Simulation summary

compound, space group, method, remark, E_f [eV per atom]
Al6N2P3As, Cm, LDA, doubtful: it includes the strain energy of another functional's geometry, -0.80
Sn3Bi6Te11Se, Cm, PET-OMat-S (machine-learned potential), doubtful: it includes the strain energy of another functional's geometry, -0.26
NbCo, Pnma, MS-PBEl, doubtful: it includes the strain energy of another functional's geometry, -0.06
SrBF5, Pmn21, SevenNet-0 (machine-learned potential), -, -3.32
Rb3SiH7, P4/mbm, PET-MAD-S 1.6 (machine-learned potential), -, -0.22
Hf2FeIn, P4/mmm, PET-OMat-S (machine-learned potential), -, -0.21
NbAg7, Fm-3m, HSE06, -, 0.39
LiAgNaTaTe4, P222, r2SCAN, -, -0.62
Zr2RuGe2, P4/mbm, PET-OMat-S (machine-learned potential), -, -0.75
BaScPd2Sb2, P-3m1, PBEsol, -, -1.01
Ti2Pt3Rh3, R-3m, RPA@r2SCAN, -, -0.81
SrCdYTaO6, F-43m, PBEsol, -, -2.44